Simulation summary

Formula & Symmetry & Method & Transverse sound velocity v$_t$ of the polycrystalline aggregate [km/s] & Debye temperature derived from elastic moduli [K] \\
\hline
Cu$_2$CdSiSTe$_3$ & Cm, No. 8 & PBEsol & 2.065 & 236.1 \\
GaSbSSe$_3$ & P1, No. 1 & PBEsol & 1.218 & 134.5 \\
NaRhF6 & R-3 & PBEsol & 1.334 & 175.0 \\
Al$_5$P$_2$AsN$_2$ & I$\bar{4}$m2, No. 119 & PBEsol & 4.356 & 573.3 \\